First-principles data

r²SCAN gives GeSn2N4 (space group P21/m) (remark: doubtful) a hole effective mass (harmonic mean over directions) of 4.283 m_0.

GGA-PBE predicts that LuRbAsI (space group R3m, rhombohedral) has a hole effective mass (harmonic mean over directions) of 0.785 m_0.

revPBE predicts that Hf2ScLaO7 (space group C2/c, monoclinic) (33% unlike-species pairs, C2 ordering) (remark: doubtful) has a hole effective mass (harmonic mean over directions) of 1.905 m_0.

DFT-LDA predicts that SrCaSn2O6 (space group I-42m) (remark: doubtful) has a hole effective mass (harmonic mean over directions) of 1.599 m_0.

GGA-PBEsol gives HfGeSi2O8 (space group P3m1, trigonal) (at 4.5 gigapascals) a hole effective mass (harmonic mean over directions) of 1.687 m_0.

PW91 gives GaScP2 (space group P3m1, trigonal) a hole effective mass (harmonic mean over directions) of 0.308 m_0.

GGA-PBEsol predicts that a 2D sheet of copper indium phosphorus selenide (remark: doubtful) has a hole effective mass (harmonic mean over directions) of 0.483 m_0.

GGA-PBEsol gives ordered In0.25Al0.75N (space group P3m1, trigonal) a hole effective mass (harmonic mean over directions) of 0.783 m_0.

LAK gives Pb3SeO6 (space group Cmcm) (remark: doubtful) a hole effective mass (harmonic mean over directions) of 3.618 m_0.

GGA-PBEsol predicts that SrBa2P2O8 (space group R-3m, rhombohedral) has a hole effective mass (harmonic mean over directions) of 2.119 m_0.

r²SCAN predicts that Ga2InScO6 (space group R3, rhombohedral) (biaxially strained by +1.5% in the (0001) plane) (remark: doubtful) has a hole effective mass (harmonic mean over directions) of 2.101 m_0.

GGA-PBEsol gives SnHf3O8 (space group Pm-3m, cubic) a hole effective mass (harmonic mean over directions) of 0.912 m_0.